{"compound": "gas-phase reaction In(OiPr)3 + H2O → In(OH)(OiPr)2 + iPrOH", "method": "transition-state theory on ωB97M-V//PBE0-D3(BJ)", "remark": "not checked against measurements; the saddle lies below the separated products; the reactants first form a complex; the barrier from the reactants' complex may be much higher; at the collision or kT/h limit", "log10 of the rate per molecule in s⁻¹ under 100 Pa of the co-reactant (300 °C)": 6.9}
{"compound": "gas-phase reaction ZnMe2 + H2O → ZnMe(OH) + CH4", "method": "transition-state theory on ωB97M-V//PBE0-D3(BJ)", "remark": "not checked against measurements; the barrier from the reactants' complex may be much higher", "log10 of the rate per molecule in s⁻¹ under 100 Pa of the co-reactant (200 °C)": -5.3, "log10 of the rate per molecule in s⁻¹ under 100 Pa of the co-reactant (300 °C)": -3.6, "log10 of the rate per molecule in s⁻¹ under 100 Pa of the co-reactant (400 °C)": -2.5}
{"compound": "gas-phase reaction Ti(NMe2)4 + H2S → Ti(NMe2)3(SH) + HNMe2", "method": "transition-state theory on PBE0-D3(BJ)", "remark": "not checked against measurements; the barrier from the reactants' complex may be much higher", "log10 of the rate per molecule in s⁻¹ under 100 Pa of the co-reactant (200 °C)": 3.2, "log10 of the rate per molecule in s⁻¹ under 100 Pa of the co-reactant (300 °C)": 3.1, "log10 of the rate per molecule in s⁻¹ under 100 Pa of the co-reactant (400 °C)": 3.0}
{"compound": "gas-phase reaction SiH3(NiPr2) + H2O → SiH3(OH) + HNiPr2", "method": "transition-state theory on r2SCAN-D4//PBE0-D3(BJ)", "remark": "not checked against measurements; the barrier from the reactants' complex may be much higher", "log10 of the rate per molecule in s⁻¹ under 100 Pa of the co-reactant (200 °C)": -5.2, "log10 of the rate per molecule in s⁻¹ under 100 Pa of the co-reactant (300 °C)": -4.0, "log10 of the rate per molecule in s⁻¹ under 100 Pa of the co-reactant (400 °C)": -3.2}
{"compound": "gas-phase reaction Ti(NEtMe)4 + HF → TiF(NEtMe)3 + HNEtMe", "method": "transition-state theory on ωB97M-V//PBE0-D3(BJ)", "remark": "not checked against measurements; the reactants first form a complex; the barrier from the reactants' complex may be much higher", "log10 of the rate per molecule in s⁻¹ under 100 Pa of the co-reactant (200 °C)": 5.5, "log10 of the rate per molecule in s⁻¹ under 100 Pa of the co-reactant (300 °C)": 4.9, "log10 of the rate per molecule in s⁻¹ under 100 Pa of the co-reactant (400 °C)": 4.4}
{"compound": "gas-phase reaction B(OtBu)3 + NH3 → B(NH2)(OtBu)2 + tBuOH", "method": "transition-state theory on ωB97M(2)//PBE0-D3(BJ)", "remark": "not checked against measurements; the barrier from the reactants' complex may be much higher", "log10 of the rate per molecule in s⁻¹ under 100 Pa of the co-reactant (200 °C)": -11.1, "log10 of the rate per molecule in s⁻¹ under 100 Pa of the co-reactant (300 °C)": -8.8, "log10 of the rate per molecule in s⁻¹ under 100 Pa of the co-reactant (400 °C)": -7.1}
{"compound": "the gas-phase reaction RuCl3 + SiH4 → RuHCl2 + SiH3Cl", "method": "transition-state theory on CCSD(T)//PBE0-D3(BJ)", "remark": "not checked against measurements; the program warned about an electronic state; the reactants first form a complex; oxidative addition wasn't searched; at the collision or kT/h limit", "log10 of the rate per molecule in s⁻¹ under 100 Pa of the co-reactant (200 °C)": 6.9}
{"compound": "the gas-phase reaction TaI5 + SiH4 → TaHI4 + SiH3I", "method": "transition-state theory on r2SCAN-D4//PBE0-D3(BJ)", "remark": "not checked against measurements", "log10 of the rate per molecule in s⁻¹ under 100 Pa of the co-reactant (200 °C)": -4.7, "log10 of the rate per molecule in s⁻¹ under 100 Pa of the co-reactant (300 °C)": -3.4, "log10 of the rate per molecule in s⁻¹ under 100 Pa of the co-reactant (400 °C)": -2.5}
{"compound": "the gas-phase reaction Sn(Me-amd)2 + H2O → Sn(OH)(Me-amd) + HMe-amd", "system": "Me-amd: N,N'-dimethylacetamidinato", "method": "transition-state theory on ωB97M(2)//PBE0-D3(BJ)", "remark": "not checked against measurements; the saddle lies below the separated products; the reactants first form a complex; the barrier from the reactants' complex may be much higher", "log10 of the rate per molecule in s⁻¹ under 100 Pa of the co-reactant (200 °C)": 3.1, "log10 of the rate per molecule in s⁻¹ under 100 Pa of the co-reactant (300 °C)": 2.8, "log10 of the rate per molecule in s⁻¹ under 100 Pa of the co-reactant (400 °C)": 2.7}
{"compound": "the gas-phase reaction Si(OtBu)4 + H2S → Si(OtBu)3(SH) + tBuOH", "method": "transition-state theory on r2SCAN-D4//ωB97M-V", "remark": "not checked against measurements; the barrier from the reactants' complex may be much higher", "log10 of the rate per molecule in s⁻¹ under 100 Pa of the co-reactant (200 °C)": -16.4, "log10 of the rate per molecule in s⁻¹ under 100 Pa of the co-reactant (300 °C)": -13.2, "log10 of the rate per molecule in s⁻¹ under 100 Pa of the co-reactant (400 °C)": -10.9}
{"compound": "gas-phase reaction Te(SiMe3)2 + H2O → Te(SiMe3)(OH) + SiHMe3", "method": "transition-state theory on r2SCAN-D4//PBE0-D3(BJ)", "remark": "not checked against measurements; the barrier from the reactants' complex may be much higher", "log10 of the rate per molecule in s⁻¹ under 100 Pa of the co-reactant (200 °C)": -27.8, "log10 of the rate per molecule in s⁻¹ under 100 Pa of the co-reactant (300 °C)": -22.5, "log10 of the rate per molecule in s⁻¹ under 100 Pa of the co-reactant (400 °C)": -18.7}
{"compound": "gas-phase reaction VEt4 + NH3 → VEt3(NH2) + C2H6", "method": "transition-state theory on PBE0-D3(BJ)", "remark": "not checked against measurements; the barrier from the reactants' complex may be much higher", "log10 of the rate per molecule in s⁻¹ under 100 Pa of the co-reactant (200 °C)": -5.7, "log10 of the rate per molecule in s⁻¹ under 100 Pa of the co-reactant (300 °C)": -4.3, "log10 of the rate per molecule in s⁻¹ under 100 Pa of the co-reactant (400 °C)": -3.3}
{"compound": "the gas-phase reaction Si(OMe)4 + H2O → Si(OH)(OMe)3 + MeOH", "method": "transition-state theory on r2SCAN-D4//PBE0-D3(BJ)", "remark": "not checked against measurements; the barrier from the reactants' complex may be much higher", "log10 of the rate per molecule in s⁻¹ under 100 Pa of the co-reactant (200 °C)": -7.2, "log10 of the rate per molecule in s⁻¹ under 100 Pa of the co-reactant (300 °C)": -5.5, "log10 of the rate per molecule in s⁻¹ under 100 Pa of the co-reactant (400 °C)": -4.4}
{"compound": "gas-phase reaction IrCl(CO)2 + NH3 → Ir(NH2)(CO)2 + HCl", "method": "transition-state theory on ωB97M(2)//PBE0-D3(BJ)", "remark": "not checked against measurements; the saddle lies below the separated products; a lower saddle may have been missed; the barrier from the reactants' complex may be much higher", "log10 of the rate per molecule in s⁻¹ under 100 Pa of the co-reactant (200 °C)": -3.2, "log10 of the rate per molecule in s⁻¹ under 100 Pa of the co-reactant (300 °C)": -2.2, "log10 of the rate per molecule in s⁻¹ under 100 Pa of the co-reactant (400 °C)": -1.5}
{"compound": "gas-phase reaction SiHMe(OEt)2 + H2O → SiHMe(OH)(OEt) + EtOH", "method": "transition-state theory on ωB97M-V//PBE0-D3(BJ)", "remark": "not checked against measurements; the barrier from the reactants' complex may be much higher", "log10 of the rate per molecule in s⁻¹ under 100 Pa of the co-reactant (200 °C)": -8.6, "log10 of the rate per molecule in s⁻¹ under 100 Pa of the co-reactant (300 °C)": -6.8, "log10 of the rate per molecule in s⁻¹ under 100 Pa of the co-reactant (400 °C)": -5.5}
{"compound": "gas-phase reaction Co(dmap)3 + H2O → Co(OH)(dmap)2 + Hdmap", "system": "dmap: 1-dimethylamino-2-propoxo", "method": "transition-state theory on ωB97M-V//PBE0-D3(BJ)", "remark": "not checked against measurements; a ground state's spin is unsure; the barrier from the reactants' complex may be much higher", "log10 of the rate per molecule in s⁻¹ under 100 Pa of the co-reactant (200 °C)": -0.3, "log10 of the rate per molecule in s⁻¹ under 100 Pa of the co-reactant (300 °C)": 0.1, "log10 of the rate per molecule in s⁻¹ under 100 Pa of the co-reactant (400 °C)": 0.4}
{"compound": "gas-phase reaction PdCp(allyl) + H2O → Pd(allyl)(OH) + CpH", "method": "transition-state theory on ωB97M(2)//PBE0-D3(BJ)", "remark": "not checked against measurements; the saddle lies below the separated products; the barrier from the reactants' complex may be much higher", "log10 of the rate per molecule in s⁻¹ under 100 Pa of the co-reactant (200 °C)": -7.7, "log10 of the rate per molecule in s⁻¹ under 100 Pa of the co-reactant (300 °C)": -5.2, "log10 of the rate per molecule in s⁻¹ under 100 Pa of the co-reactant (400 °C)": -4.1}
{"compound": "the gas-phase reaction In(NEt2)3 + H2S → In(NEt2)2(SH) + HNEt2", "method": "transition-state theory on ωB97M-V", "remark": "not checked against measurements; the reactants first form a complex; the barrier from the reactants' complex may be much higher", "log10 of the rate per molecule in s⁻¹ under 100 Pa of the co-reactant (200 °C)": 3.6, "log10 of the rate per molecule in s⁻¹ under 100 Pa of the co-reactant (300 °C)": 3.2, "log10 of the rate per molecule in s⁻¹ under 100 Pa of the co-reactant (400 °C)": 2.9}
{"compound": "gas-phase reaction PtMe2(cod) + HF → PtMeF(cod) + CH4", "system": "cod: 1,5-cyclooctadiene", "method": "transition-state theory on r2SCAN-D4//PBE0-D3(BJ)", "remark": "not checked against measurements; the barrier from the reactants' complex may be much higher", "log10 of the rate per molecule in s⁻¹ under 100 Pa of the co-reactant (200 °C)": -4.4, "log10 of the rate per molecule in s⁻¹ under 100 Pa of the co-reactant (300 °C)": -3.2, "log10 of the rate per molecule in s⁻¹ under 100 Pa of the co-reactant (400 °C)": -2.3}
{"compound": "gas-phase reaction Pd(acac)2 + HF → PdF(acac) + Hacac", "system": "acac: acetylacetonato", "method": "transition-state theory on ωB97M(2)//PBE0-D3(BJ)", "remark": "not checked against measurements; the saddle lies below the separated products; the barrier from the reactants' complex may be much higher", "log10 of the rate per molecule in s⁻¹ under 100 Pa of the co-reactant (200 °C)": -7.8, "log10 of the rate per molecule in s⁻¹ under 100 Pa of the co-reactant (300 °C)": -4.6, "log10 of the rate per molecule in s⁻¹ under 100 Pa of the co-reactant (400 °C)": -2.3}
{"compound": "gas-phase reaction Co(acac)2 + H2 → CoH(acac) + Hacac", "system": "acac: acetylacetonato", "method": "transition-state theory on r2SCAN-D4//PBE0-D3(BJ)", "remark": "not checked against measurements; the saddle lies below the separated products; oxidative addition wasn't searched", "log10 of the rate per molecule in s⁻¹ under 100 Pa of the co-reactant (200 °C)": -8.6, "log10 of the rate per molecule in s⁻¹ under 100 Pa of the co-reactant (300 °C)": -5.4, "log10 of the rate per molecule in s⁻¹ under 100 Pa of the co-reactant (400 °C)": -3.9}
{"compound": "gas-phase reaction Ir(MeCp)(chd) + NH3 → Ir(NH2)(chd) + MeCpH", "system": "chd: 1,3-cyclohexadiene", "method": "transition-state theory on CCSD(T)//PBE0-D3(BJ)", "remark": "not checked against measurements; the saddle lies below the separated products; the barrier from the reactants' complex may be much higher", "log10 of the rate per molecule in s⁻¹ under 100 Pa of the co-reactant (200 °C)": -16.7, "log10 of the rate per molecule in s⁻¹ under 100 Pa of the co-reactant (300 °C)": -13.4, "log10 of the rate per molecule in s⁻¹ under 100 Pa of the co-reactant (400 °C)": -11.1}
{"compound": "gas-phase reaction TiEt4 + NH3 → TiEt3(NH2) + C2H6", "method": "transition-state theory on CCSD(T)//PBE0-D3(BJ)", "remark": "not checked against measurements; the barrier from the reactants' complex may be much higher", "log10 of the rate per molecule in s⁻¹ under 100 Pa of the co-reactant (200 °C)": -3.7, "log10 of the rate per molecule in s⁻¹ under 100 Pa of the co-reactant (300 °C)": -2.8, "log10 of the rate per molecule in s⁻¹ under 100 Pa of the co-reactant (400 °C)": -2.1}
{"compound": "gas-phase reaction Pt(MeCp)Me3 + H2 → Pt(MeCp)HMe2 + CH4", "method": "transition-state theory on r2SCAN-D4//PBE0-D3(BJ)", "remark": "not checked against measurements; oxidative addition wasn't searched", "log10 of the rate per molecule in s⁻¹ under 100 Pa of the co-reactant (200 °C)": -12.9, "log10 of the rate per molecule in s⁻¹ under 100 Pa of the co-reactant (300 °C)": -10.0, "log10 of the rate per molecule in s⁻¹ under 100 Pa of the co-reactant (400 °C)": -7.9}
{"compound": "gas-phase reaction SnCl2 + HF → SnFCl + HCl", "method": "transition-state theory on ωB97M-V//PBE0-D3(BJ)", "remark": "not checked against measurements; the saddle lies below the separated products; the reactants first form a complex; the barrier from the reactants' complex may be much higher", "log10 of the rate per molecule in s⁻¹ under 100 Pa of the co-reactant (200 °C)": 3.8, "log10 of the rate per molecule in s⁻¹ under 100 Pa of the co-reactant (300 °C)": 3.7, "log10 of the rate per molecule in s⁻¹ under 100 Pa of the co-reactant (400 °C)": 3.6}
{"compound": "gas-phase reaction SiH3(NEt2) + H2O → SiH2(NEt2)(OH) + H2", "method": "transition-state theory on CCSD(T)//PBE0-D3(BJ)", "remark": "not checked against measurements; the barrier from the reactants' complex may be much higher", "log10 of the rate per molecule in s⁻¹ under 100 Pa of the co-reactant (200 °C)": -13.1, "log10 of the rate per molecule in s⁻¹ under 100 Pa of the co-reactant (300 °C)": -10.5, "log10 of the rate per molecule in s⁻¹ under 100 Pa of the co-reactant (400 °C)": -8.7}
{"compound": "gas-phase reaction SiEt4 + H2S → SiEt3(SH) + C2H6", "method": "transition-state theory on PBE0-D3(BJ)", "remark": "not checked against measurements; the barrier from the reactants' complex may be much higher", "log10 of the rate per molecule in s⁻¹ under 100 Pa of the co-reactant (200 °C)": -18.8, "log10 of the rate per molecule in s⁻¹ under 100 Pa of the co-reactant (300 °C)": -15.0, "log10 of the rate per molecule in s⁻¹ under 100 Pa of the co-reactant (400 °C)": -12.3}
{"compound": "gas-phase reaction SiMeCl3 + NH3 → SiCl3(NH2) + CH4", "method": "transition-state theory on r2SCAN-D4//PBE0-D3(BJ)", "remark": "not checked against measurements; the barrier from the reactants' complex may be much higher", "log10 of the rate per molecule in s⁻¹ under 100 Pa of the co-reactant (200 °C)": -18.8, "log10 of the rate per molecule in s⁻¹ under 100 Pa of the co-reactant (300 °C)": -15.1, "log10 of the rate per molecule in s⁻¹ under 100 Pa of the co-reactant (400 °C)": -12.5}
{"compound": "gas-phase reaction Zn(OMe)2 + NH3 → Zn(NH2)(OMe) + MeOH", "method": "transition-state theory on PBE0-D3(BJ)", "remark": "not checked against measurements; the saddle lies below the separated products; the reactants first form a complex; the barrier from the reactants' complex may be much higher", "log10 of the rate per molecule in s⁻¹ under 100 Pa of the co-reactant (200 °C)": 4.2, "log10 of the rate per molecule in s⁻¹ under 100 Pa of the co-reactant (300 °C)": 4.0, "log10 of the rate per molecule in s⁻¹ under 100 Pa of the co-reactant (400 °C)": 3.8}
{"compound": "gas-phase reaction WF4 + SiH4 → WHF3 + SiH3F", "method": "transition-state theory on r2SCAN-D4//PBE0-D3(BJ)", "remark": "not checked against measurements; the products need a change of spin; oxidative addition wasn't searched", "log10 of the rate per molecule in s⁻¹ under 100 Pa of the co-reactant (200 °C)": -1.9, "log10 of the rate per molecule in s⁻¹ under 100 Pa of the co-reactant (300 °C)": -1.1, "log10 of the rate per molecule in s⁻¹ under 100 Pa of the co-reactant (400 °C)": -0.5}
{"compound": "gas-phase reaction Nb(NEt2)5 + NH3 → Nb(NH2)(NEt2)4 + HNEt2", "method": "transition-state theory on ωB97M-V//PBE0-D3(BJ)", "remark": "not checked against measurements; the barrier from the reactants' complex may be much higher", "log10 of the rate per molecule in s⁻¹ under 100 Pa of the co-reactant (200 °C)": -3.4, "log10 of the rate per molecule in s⁻¹ under 100 Pa of the co-reactant (300 °C)": -2.4, "log10 of the rate per molecule in s⁻¹ under 100 Pa of the co-reactant (400 °C)": -1.7}
{"compound": "gas-phase reaction TiCp(NMe2)3 + H2 → TiH(NMe2)3 + CpH", "method": "transition-state theory on ωB97M-V//PBE0-D3(BJ)", "remark": "not checked against measurements", "log10 of the rate per molecule in s⁻¹ under 100 Pa of the co-reactant (200 °C)": -18.1, "log10 of the rate per molecule in s⁻¹ under 100 Pa of the co-reactant (300 °C)": -14.2, "log10 of the rate per molecule in s⁻¹ under 100 Pa of the co-reactant (400 °C)": -11.5}